Simulation summary

Formula & Symmetry & Theory & Volume per atom [Å³ per atom] \\
\hline
CaCuGaAl2 & I4mm & HSE & 18.8 \\